HSE06 with independent particles, at long wavelengths run on orthorhombic CdMgO₂ [Pna2₁, orthorhombic], wavelength: 193 finished: static refractive index (HSE06, independent-particle approximation) = 1.82, static birefringence Δn (HSE06, IPA) = 0.022
HSE06 with independent particles, at long wavelengths run on orthorhombic AsCdPSi [I2₁2₁2₁, orthorhombic], wavelength: 1550 finished: static refractive index (HSE06, independent-particle approximation) = 3.02, static birefringence Δn (HSE06, IPA) = 0.034